Computed values

Crystal; Space group; Case; Theory; Remark; Result
C18H10Cl2O2Se2; No. 2; at 4 gigapascals; rVV10; doubtful; m_h* (harmonic average over directions) 3.824 m_e
Mg2SnTe4 (magnesium tin telluride); No. 121; -; PBEsol; -; "m_h* (harmonic average over directions) 0.491 m_e; G_VRH 9.21 GPa; Young's modulus (Voigt–Reuss–Hill average) 23.91 GPa; elastic stiffness coefficient c11 26.48 GPa; elastic stiffness coefficient c12 10.89 GPa"
Mg5 S1 Se1 Te3; No. 160; uniaxial strain ∥ [1-100]: +2.4%; r2SCAN; -; "m_h* (harmonic average over directions) 0.551 m_e; E_strain 2.330 meV per atom; uniaxial tensile stress (negative in compression) 1.073 GPa"
PdHgF6 (palladium mercury fluoride); No. 148; -; PBEsol; doubtful; m_h* (harmonic average over directions) 3.058 m_e
nitronium nitrate (nitrogen(V) oxide); No. 194; at 0.5 gigapascals; LMBJ; doubtful; m_h* (harmonic average over directions) 7.274 m_e
lanthanum yttriate (LaYO3); No. 187; (0001) biaxial strain, ε = -1.6%; LDA; -; "m_h* (harmonic average over directions) 1.505 m_e; E_strain 7.245 meV per atom; average of the two in-plane principal stresses (tension taken as positive) -3.551 GPa"
F1 Lu1 S1; No. 166; shear strain of +3.38% between the [0001] and [11-20] directions; r2SCAN; -; "m_h* (harmonic average over directions) 0.552 m_e; E_strain 1.993 meV per atom; τ_shear 1.032 GPa"
C8H2Cl4O4; No. 12; at 6 gigapascals; r²SCAN+rVV10; -; m_h* (harmonic average over directions) 2.561 m_e
Sn4Se3Te; -; sheet; LDA; doubtful; m_h* (harmonic average over directions) 0.067 m_e
C22H14N2; No. 14; at 1 gigapascals; HSE06+D3; doubtful; m_h* (harmonic average over directions) 2.106 m_e
C10H6O6; No. 15; -; LDA; doubtful; m_h* (harmonic average over directions) 3.741 m_e
tetragonal tungstia; No. 130; uniaxial strain ∥ [100]: +3.6%; optB88-vdW; -; m_h* (harmonic average over directions) 1.585 m_e
SnS2; R-3m; at 1 GPa; rev-vdW-DF2; -; m_h* (harmonic average over directions) 0.733 m_e
Al2 As1 Ga3 P4; No. 160; (0001) biaxial strain, ε = +0.5%; r2SCAN; -; m_h* (harmonic average over directions) 0.263 m_e
C2 Si1 Ti1; No. 115; -; vdW-DF2; -; m_h* (harmonic average over directions) 1.310 m_e
Mg2Be4Se3Te3; P3m1; -; PBEsol; -; "m_h* (harmonic average over directions) 0.438 m_e; G_VRH 25.68 GPa; Young's modulus (Voigt–Reuss–Hill average) 66.78 GPa; elastic stiffness coefficient c11 94.49 GPa; elastic stiffness coefficient c12 33.90 GPa"
Ge1 Se1 Sn2 Te2; No. 156; -; PBEsol; doubtful: the gap is so narrow that the bands may be inverted; m_h* (harmonic average over directions) 0.110 m_e
Cs2CuIrCl6 (cesium copper iridium chloride); No. 225; -; r2SCAN; -; m_h* (harmonic average over directions) 2.375 m_e
Ga1 O3 Sb1; No. 99; -; vdW-DF; -; m_h* (harmonic average over directions) 0.597 m_e
Ag2 Ge1 O4 Pb1; No. 23; at 8 gigapascals; SCAN; -; m_h* (harmonic average over directions) 0.830 m_e
2H-YCuO2; -; (0001) biaxial strain, ε = -1.5%; r2SCAN; doubtful; m_h* (harmonic average over directions) 4.639 m_e
Pb6 Se8 Si1; No. 216; -; HSE06; doubtful; m_h* (harmonic average over directions) 0.979 m_e
CaSb4 (calcium antimonide); No. 14; -; HSEsol; doubtful; m_h* (harmonic average over directions) 0.474 m_e
Ga2 S1 Te2; No. 12; shear strain of +1.2% between the [001] and [010] directions; LDA; -; m_h* (harmonic average over directions) 0.390 m_e
Ag2 Ge1 S3; No. 9; (001) biaxial strain, ε = +1.5%; PBEsol; doubtful: the gap is so narrow that the bands may be inverted; m_h* (harmonic average over directions) 0.201 m_e
SnSi5C6; R3; -3% uniaxial strain along [0001]; PBEsol; -; "m_h* (harmonic average over directions) 0.729 m_e; E_strain 15.43 meV per atom; uniaxial tensile stress (negative in compression) -14.78 GPa"
YGaCl6 (yttrium gallium chloride); No. 148; -; optB88-vdW; doubtful; m_h* (harmonic average over directions) 1.090 m_e
strontium gallate (SrGa2O4); No. 62; -; PBEsol; -; m_h* (harmonic average over directions) 1.200 m_e
Cl2 H1 Y1; No. 194; -; GLLB-SC; -; m_h* (harmonic average over directions) 3.088 m_e
S1 Se9 Sn3 Zr2; No. 156; -; rev-vdW-DF2; doubtful: the gap is so narrow that the bands may be inverted; m_h* (harmonic average over directions) 0.285 m_e
Y6ScInN8 (yttrium scandium indium nitride); No. 10; -; r2SCAN; -; m_h* (harmonic average over directions) 0.492 m_e
Pb2ScBiO6; R-3; -0.75% uniaxial strain along [0001]; mBJ; doubtful; m_h* (harmonic average over directions) 1.377 m_e